First-principles data

| Formula | Space group | Case | Method | Remark | Formation enthalpy [eV] |
|---|---|---|---|---|---|
| ZnIn₂SnO₆ | No. 146 | Inᵢ⁰, 40 atoms per supercell, pure elements as reference | r²SCAN+D3(BJ)-ATM | - | 5.10 |
| Sr₂Cu₄InGe₃ | No. 115 | V_Ge⁰ (4-fold site), 30 atoms per supercell, pure elements as reference | SevenNet-l3i5 (machine-learned potential) | - | 1.13 |
| Cs₂RbGaF₆ | No. 225 | Cs_Rb⁰, 40 atoms per supercell, pure elements as reference | BLYP | doubtful: it includes the strain energy of another functional's geometry | 0.63 |
| Zr₃TiN₄ | No. 65 | Nᵢ⁰, 32 atoms per supercell, pure elements as reference | PET-OMat-S (machine-learned potential) | - | 2.64 |
| PtGaAl₄ | No. 70 | Al_Ga⁰, 24 atoms per supercell, pure elements as reference | HSE06 | doubtful: it includes the strain energy of another functional's geometry | 0.60 |
| Y3TaPt12 | P4/mmm | neutral Pt-on-Y antisite (site 2 of 2), 32-atom cell, from the pure elements | optB88-vdW | doubtful: it includes the strain energy of another functional's geometry | 4.51 |
| NbW₂ReSe₈ | No. 44 | W_Se⁰ (site 1 of 4), 24 atoms per supercell, pure elements as reference | LDA | doubtful: it includes the strain energy of another functional's geometry | 5.95 |
| Ca₂MnPd₉ | No. 123 | V_Pd⁰ (site 4 of 4), 24 atoms per supercell, pure elements as reference | PET-OMat-S (machine-learned potential) | - | 1.06 |
| In2PBi | I-42d | neutral P vacancy, 32-atom cell, from the pure elements | MACE-MPA-0+D3(BJ) (machine-learned potential) | - | 1.01 |
| Ta₇Nb₉ | No. 221 | V_Ta⁰ (site 2 of 3), in the niobium-rich limit, using a cell of 32 atoms | MACE-MPA-0 (machine-learned potential) | - | 2.58 |
| alpha-SrGeP₂O₈ | - | Pᵢ⁰, 48 atoms per supercell, pure elements as reference | PBEsol | - | 4.09 |
| Ce₄Rh₁₂Si | No. 229 | V_Rh⁰ (12-fold site), 34 atoms per supercell, pure elements as reference | PET-OMat-S (machine-learned potential) | - | 1.25 |